Relaxed structures from a DFT study of these cases:
- bis(ethylcyclopentadienyl)ruthenium adsorbed on a full inhibitor layer of ethanethiol (bound by EtSH → C2H5S* + ½ H2; 6.1 per nm²) on bare Cu(111)
- the reaction [C2H5S]* + Ru(EtCp)2 → EtCp* + [C2H5S]Ru(EtCp) (Ru(EtCp)2 = bis(ethylcyclopentadienyl)ruthenium) at a full inhibitor layer of ethanethiol (bound by EtSH → C2H5S* + ½ H2; 6.1 per nm²) on bare Cu(111)
- bis(ethylcyclopentadienyl)ruthenium adsorbed on a full inhibitor layer of ethanethiol (bound by EtSH → C2H5S* + ½ H2; 6.1 per nm²), less one molecule per cell, on bare Cu(111)
- the reaction Ru(EtCp)2 → C14H17Ru* + H* (by C-H scission; Ru(EtCp)2 = bis(ethylcyclopentadienyl)ruthenium) at a full inhibitor layer of ethanethiol (bound by EtSH → C2H5S* + ½ H2; 6.1 per nm²), less one molecule per cell, on bare Cu(111)
- the reaction [C2H5S]* + Ru(EtCp)2 → EtCp* + [C2H5S]Ru(EtCp) (Ru(EtCp)2 = bis(ethylcyclopentadienyl)ruthenium) at a full inhibitor layer of ethanethiol (bound by EtSH → C2H5S* + ½ H2; 6.1 per nm²), less one molecule per cell, on bare Cu(111)

They can include metastable forms and reference structures, such as a clean host or a free molecule. Learned potentials proposed many of the starting structures, and made any amorphous part.

A molecule (C9H14RuS), relaxed in r2SCAN+rVV10:
25
C9H14RuS
C 2.671 -0.768 -0.911
C 2.572 0.285 -1.996
S 0.816 0.788 -2.024
H 2.04 -1.648 -1.163
H 3.672 -1.166 -0.734
H 2.357 -0.343 0.078
H 3.203 1.149 -1.776
H 2.866 -0.111 -2.97
Ru 0.315 -0.61 -0.318
C -0.369 -0.938 1.703
C -1.187 0.029 1.008
C -1.433 1.431 1.459
C -1.829 2.391 0.346
C -1.77 -0.645 -0.122
C -1.278 -1.997 -0.13
C -0.442 -2.178 1.015
H 0.207 -0.735 2.593
H -2.221 1.407 2.224
H -0.532 1.793 1.963
H -2.764 2.087 -0.127
H -1.055 2.428 -0.421
H -1.974 3.397 0.741
H -2.445 -0.214 -0.844
H -1.511 -2.75 -0.867
H 0.089 -3.082 1.272
